{"formula": "orthorhombic La2Cu2Au3", "sg": "Cmcm", "xc": "DFT-r2SCAN", "interband part of Im ε(ω) at a photon energy of 0.5 eV": 79, "interband part of Im ε(ω) at a photon energy of 0.75 eV": 57, "interband part of Im ε(ω) at a photon energy of 1 eV": 41, "interband part of Im ε(ω) at a photon energy of 1.25 eV": 29, "interband part of Im ε(ω) at a photon energy of 1.5 eV": 21, "interband part of Im ε(ω) at a photon energy of 2 eV": 13}
{"formula": "monoclinic SrRhBi", "sg": "P21/m", "xc": "r2SCAN+rVV10", "interband part of Im ε(ω) at a photon energy of 3 eV": 8.0, "interband part of Im ε(ω) at a photon energy of 5 eV": 6.0}
{"formula": "Ba4YNb3O12", "sg": "Im-3m", "xc": "DFT-r2SCAN", "interband part of Im ε(ω) at a photon energy of 3 eV": 0.15, "interband part of Im ε(ω) at a photon energy of 5 eV": 3.5}
{"formula": "ZrRhCuAl", "sg": "F-43m", "xc": "DFT-r2SCAN", "interband part of Im ε(ω) at a photon energy of 3 eV": 16, "interband part of Im ε(ω) at a photon energy of 5 eV": 15}
{"formula": "tetragonal LaY2AlO", "sg": "P4/mmm", "xc": "DFT-r2SCAN", "interband part of Im ε(ω) at a photon energy of 0.5 eV": 3.3, "interband part of Im ε(ω) at a photon energy of 0.75 eV": 16, "interband part of Im ε(ω) at a photon energy of 1 eV": 22, "interband part of Im ε(ω) at a photon energy of 1.25 eV": 21, "interband part of Im ε(ω) at a photon energy of 1.5 eV": 28, "interband part of Im ε(ω) at a photon energy of 2 eV": 19}
{"formula": "tetragonal La2YMg5", "sg": "I4/mmm", "xc": "DFT-r2SCAN", "interband part of Im ε(ω) at a photon energy of 3 eV": 8.4, "interband part of Im ε(ω) at a photon energy of 5 eV": 4.4}
{"formula": "HfRuSi2", "sg": "Immm", "xc": "DFT-r2SCAN", "interband part of Im ε(ω) at a photon energy of 0.5 eV": 70, "interband part of Im ε(ω) at a photon energy of 0.75 eV": 44, "interband part of Im ε(ω) at a photon energy of 1 eV": 35, "interband part of Im ε(ω) at a photon energy of 1.25 eV": 24, "interband part of Im ε(ω) at a photon energy of 1.5 eV": 19, "interband part of Im ε(ω) at a photon energy of 2 eV": 16}
{"formula": "CaAg3", "sg": "P63/mmc", "xc": "DFT-r2SCAN", "interband part of Im ε(ω) at a photon energy of 3 eV": 1.3, "interband part of Im ε(ω) at a photon energy of 5 eV": 5.2}